Calculated properties

The Zr(Y) defect in monoclinic Y2ScAlN4 (space group C2/m, No. 12) (on 1 of 8 sublattice sites) was studied in r²SCAN, where its unit-cell edge length a equals 10.70 angstrom, its b-axis length equals 3.241 angstrom, its c-axis lattice parameter equals 5.674 angstrom, its mean dopant-site bond length (CN = 6) equals 2.253 angstrom and its lattice volume change on a per-atom basis equals -1.137 %. Within r²SCAN, monoclinic SrAlVO5 (space group C2/c, No. 15) is found to have a unit-cell edge length a of 6.778 angstrom, a b-axis length of 9.062 angstrom and a c-axis lattice parameter of 6.845 angstrom.